First-principles data

| formula | space group | system | functional | result |
|---|---|---|---|---|
| Co21Ga1.5Cr0.5B6 | Fm-3m, no. 225 | randomly substituted solid solution | r2SCAN | mean sizes of spin moments in atomic spheres (Co) 1.38 μB; mean sizes of spin moments in atomic spheres (Cr) 2.43 μB; mean sizes of spin moments in atomic spheres (B) 0.09 μB |
| VxGe1−xO2 (x = 0.5) | P42/mnm, no. 136 | randomly substituted solid solution | r²SCAN+U | mean sizes of spin moments in atomic spheres (V) 0.83 μB |
| Cr0.25Mn0.75B4 | Pnnm | random alloy | r2SCAN | mean sizes of spin moments in atomic spheres (Cr) 0.28 μB; mean sizes of spin moments in atomic spheres (Mn) 0.66 μB |
| Fe0.75Co0.25Pt | P4/mmm | random alloy | r2SCAN | mean sizes of spin moments in atomic spheres (Co) 2.16 μB; mean sizes of spin moments in atomic spheres (Fe) 3.33 μB; mean sizes of spin moments in atomic spheres (Pt) 0.42 μB |
| NixMg1−xPdF6 (x = 0.5) | R-3, no. 148 | randomly substituted solid solution | r²SCAN+U | mean sizes of spin moments in atomic spheres (Ni) 1.73 μB |
| V3Ge0.25Al0.75 | Pm-3n, no. 223 | randomly substituted solid solution | r2SCAN | mean sizes of spin moments in atomic spheres (V) 0.84 μB |
| ZrFeSi1−xPx (x = 0.5) | Pnma, no. 62 | randomly substituted solid solution | r2SCAN | mean sizes of spin moments in atomic spheres (Fe) 2.34 μB |
| MnIr1−xGax (x = 0.5) | P4/mmm, no. 123 | randomly substituted solid solution | r2SCAN | mean sizes of spin moments in atomic spheres (Mn) 3.73 μB |
| Sr2Mo0.25Fe0.75O4 | Immm, no. 71 | randomly substituted solid solution | r²SCAN+U | mean sizes of spin moments in atomic spheres (Fe) 3.72 μB; mean sizes of spin moments in atomic spheres (O) 0.05 μB |
| Ni1.5Mg0.5V2O7 | P21/c | random alloy | r²SCAN+U | mean sizes of spin moments in atomic spheres (Ni) 1.68 μB |
| (BaxSr1−x)2CuO3 (x = 0.9) | Immm, no. 71 | randomly substituted solid solution | r2SCAN | mean sizes of spin moments in atomic spheres (Cu) 0.42 μB |
| MnxCo1−xB (x = 0.5) | Pnma, no. 62 | randomly substituted solid solution | r2SCAN | mean sizes of spin moments in atomic spheres (Co) 0.46 μB; mean sizes of spin moments in atomic spheres (Mn) 2.06 μB; mean sizes of spin moments in atomic spheres (B) 0.06 μB |
| (SrxCa1−x)2CuO3 (x = 0.65) | Immm, no. 71 | randomly substituted solid solution | r2SCAN | mean sizes of spin moments in atomic spheres (Cu) 0.46 μB |
| Mo0.5Ge0.5O2 | P42/mnm | random alloy | r²SCAN+U | mean sizes of spin moments in atomic spheres (Mo) 1.13 μB |
| NixMg1−xWO4 (x = 0.5) | P2/c, no. 13 | randomly substituted solid solution | r²SCAN+U | mean sizes of spin moments in atomic spheres (Ni) 1.71 μB |
| ScxTa1−xCoGe (x = 0.75) | Pnma, no. 62 | randomly substituted solid solution | r2SCAN | mean sizes of spin moments in atomic spheres (Co) 0.98 μB |
| Ni2Si0.5Fe0.5O4 | Fd-3m, no. 227 | randomly substituted solid solution | r²SCAN+U | mean sizes of spin moments in atomic spheres (Ni) 1.51 μB; mean sizes of spin moments in atomic spheres (Fe) 3.72 μB; mean sizes of spin moments in atomic spheres (O) 0.10 μB |
| CrxZr1−xB2 (x = 0.75) | P6/mmm, no. 191 | randomly substituted solid solution | r2SCAN | mean sizes of spin moments in atomic spheres (Cr) 2.07 μB |
| (FexGa1−x)2O3 (x = 0.75) | R-3c, no. 167 | randomly substituted solid solution | r²SCAN+U | mean sizes of spin moments in atomic spheres (Fe) 3.90 μB; mean sizes of spin moments in atomic spheres (O) 0.06 μB |
| (BaxSr1−x)2CuO3 (x = 0.75) | Immm, no. 71 | randomly substituted solid solution | r2SCAN | mean sizes of spin moments in atomic spheres (Cu) 0.42 μB |
| MnxHf1−xCoGe (x = 0.5) | Pnma, no. 62 | randomly substituted solid solution | r2SCAN | mean sizes of spin moments in atomic spheres (Hf) 0.08 μB; mean sizes of spin moments in atomic spheres (Mn) 3.76 μB; mean sizes of spin moments in atomic spheres (Co) 0.83 μB |
| CaxSr1−xNi4O8 (x = 0.7) | R-3m, no. 166 | randomly substituted solid solution | r²SCAN+U | mean sizes of spin moments in atomic spheres (Ni) 0.43 μB |
| (LaxGd1−x)2O3 (x = 0.875) | Ia-3, no. 206 | randomly substituted solid solution | r2SCAN | mean sizes of spin moments in atomic spheres (Gd) 6.87 μB |
| PbxCr1−xTe (x = 0.867) | Fm-3m, no. 225 | randomly substituted solid solution | r²SCAN+rVV10 | mean sizes of spin moments in atomic spheres (Cr) 3.79 μB |